Calculated properties

HSE12s run on SrZn2InGa (I4mm) finished: calculated band gap = 0.00 eV
HSE06 run on monoclinic Al5P2As2Sb (Cm), (010) facet, 4.0 Å thick film finished: calculated smallest direct gap = 2.772 eV
r²SCAN run on Ga2SeS, Sb incorporated on the Se sublattice in a sheet, on 1 of 8 sublattice sites (remark: doubtful) finished: electron affinity = 5.48 eV
r²SCAN run on In2Al (Fddd), (010) surface, 9.7 Å film (remark: doubtful) finished: density of states within about 0.2 eV of the Fermi level = 0.378 states/eV per atom
r2SCAN-L run on D88 pentatitanium trisilicide finished: density of states within about 0.4 eV of the Fermi level = 0.704 states/eV per atom
HSE06 run on monoclinic BaScTe3 (C2/m), (001) facet, 8.1 Å thick film finished: calculated band gap = 0.81 eV
PBEsol run on tetragonal BaIr2GaSn (P4/nmm), (100) facet, 6.6 Å thick film finished: surface energy = 1.08 J/m²
HSE06 run on monoclinic Y2CuAl3 (Cm), (010) facet, 6.6 Å thick film (remark: doubtful: it includes the strain energy of another functional's geometry) finished: surface energy = 1.38 J/m²
PBEsol run on triclinic RbICl (P-1), (100) facet, 13.7 Å thick film finished: ionization potential = 5.30 eV
r2SCAN+D3(BJ)-ATM run on trigonal zinc hexafluorotitanate (P-31c), Al incorporated on the Ti sublattice, on 1 of 6 sublattice sites finished: net spin moment of the cell = 1 μB, largest spin moment on one atom = 0.080 μB
rev-vdW-DF2 run on monoclinic Bi2STeCl2 (Cm) finished: volume = 30.5 Å³ per atom
MS-B86bl run on monoclinic Al2PAs (P2_1/m) finished: calculated band gap = 0.73 eV